Simulation summary

Compound, Space group, Theory, Remark, Result
MnNiF6, C2/m, r2SCAN+U, -, E_AFM − E_FM at the same geometry 7.6 meV per magnetic atom; Δ(E_AFM − E_FM) per +1% volumetric strain 0.88 meV per magnetic atom; volume change on going from antiparallel to parallel spin order 0.59 %; ferromagnetic moment size normalised to that in the antiparallel configuration 1.01; magnitude of the change in the energy difference between parallel and antiparallel spin configurations on 1% volume expansion 0.88 meV per magnetic atom; magnitude of the critical volume strain for the energy crossover of the two magnetic orderings 7.5 %
Co3TbB2, P6/mmm, DFT (r2SCAN), 4f moments left out, E_AFM − E_FM at the same geometry -17.2 meV per magnetic atom; Δ(E_AFM − E_FM) per +1% volumetric strain -1.06 meV per magnetic atom; ferromagnetic moment size normalised to that in the antiparallel configuration 0.67; volume change on going from antiparallel to parallel spin order -0.37 %
PdCsCl3, P63/mmc, r2SCAN+rVV10, -, E_AFM − E_FM at the same geometry -37.9 meV per magnetic atom; Δ(E_AFM − E_FM) per +1% volumetric strain 2.83 meV per magnetic atom; volume change on going from antiparallel to parallel spin order 1.45 %; ferromagnetic moment size normalised to that in the antiparallel configuration 1.04; −Δ(E_FM − E_AFM)/(E_FM − E_AFM) for a 1% volume increase 7.5 %; E(FM) − E(AFM) with both orders on one fixed structure 38 meV per magnetic atom
SnFeMn3Sb, Pmm2, DFT (r2SCAN), -, E_AFM − E_FM at the same geometry -19.0 meV per magnetic atom; Δ(E_AFM − E_FM) per +1% volumetric strain -0.12 meV per magnetic atom; volume change on going from antiparallel to parallel spin order -0.09 %; ferromagnetic moment size normalised to that in the antiparallel configuration 1.01
Co2Fe2Si, R-3m, DFT (r2SCAN), -, E_AFM − E_FM at the same geometry 165.0 meV per magnetic atom; Δ(E_AFM − E_FM) per +1% volumetric strain -1.72 meV per magnetic atom; volume change on going from antiparallel to parallel spin order -0.98 %; ferromagnetic moment size normalised to that in the antiparallel configuration 1.00
MnS2, P-3m1, r2SCAN+rVV10, -, E_AFM − E_FM at the same geometry 0.0 meV per magnetic atom; Δ(E_AFM − E_FM) per +1% volumetric strain 0.01 meV per magnetic atom; volume change on going from antiparallel to parallel spin order 0.01 %; ferromagnetic moment size normalised to that in the antiparallel configuration 1.00; magnitude of the change in the energy difference between parallel and antiparallel spin configurations on 1% volume expansion 0.01 meV per magnetic atom; magnitude of the critical volume strain for the energy crossover of the two magnetic orderings 4.0 %
2H-cuprous chromite, -, DFT (r2SCAN), -, E_AFM − E_FM at the same geometry -27.1 meV per magnetic atom; Δ(E_AFM − E_FM) per +1% volumetric strain 5.33 meV per magnetic atom; volume change on going from antiparallel to parallel spin order 1.12 %; ferromagnetic moment size normalised to that in the antiparallel configuration 1.02; magnitude of the change in the energy difference between parallel and antiparallel spin configurations on 1% volume expansion 5.33 meV per magnetic atom; magnitude of the critical volume strain for the energy crossover of the two magnetic orderings 3.2 %
CsTcCl6, R-3, r2SCAN+rVV10, -, E_AFM − E_FM at the same geometry 36.2 meV per magnetic atom; Δ(E_AFM − E_FM) per +1% volumetric strain -0.44 meV per magnetic atom; volume change on going from antiparallel to parallel spin order -0.18 %; ferromagnetic moment size normalised to that in the antiparallel configuration 1.01
CrCo3Li4O8, P-3m1, r2SCAN+U, -, E_AFM − E_FM at the same geometry -120.8 meV per magnetic atom; Δ(E_AFM − E_FM) per +1% volumetric strain 5.39 meV per magnetic atom; volume change on going from antiparallel to parallel spin order 0.43 %; ferromagnetic moment size normalised to that in the antiparallel configuration 1.02
NiAgF5, C2/c, r2SCAN+U, -, E_AFM − E_FM at the same geometry -9.6 meV per magnetic atom; Δ(E_AFM − E_FM) per +1% volumetric strain -0.25 meV per magnetic atom; ferromagnetic moment size normalised to that in the antiparallel configuration 1.02; volume change on going from antiparallel to parallel spin order -0.10 %; magnitude of the change in the energy difference between parallel and antiparallel spin configurations on 1% volume expansion 0.25 meV per magnetic atom; magnitude of the critical volume strain for the energy crossover of the two magnetic orderings 37.4 %
orthorhombic perovskite copper selenite, -, r2SCAN+rVV10, -, E_AFM − E_FM at the same geometry 7.1 meV per magnetic atom; Δ(E_AFM − E_FM) per +1% volumetric strain -0.15 meV per magnetic atom; volume change on going from antiparallel to parallel spin order -0.06 %; ferromagnetic moment size normalised to that in the antiparallel configuration 1.02
RhFe7, Im-3m, DFT (r2SCAN), -, E_AFM − E_FM at the same geometry 165.6 meV per magnetic atom; Δ(E_AFM − E_FM) per +1% volumetric strain 0.03 meV per magnetic atom; volume change on going from antiparallel to parallel spin order 0.02 %; ferromagnetic moment size normalised to that in the antiparallel configuration 1.05